Y-Rh-Zn compound YRh<sub>2</sub>Zn<sub>3</sub> (P6/mmm) by PBEsol => mean atomic volume 16.2 Å3/atom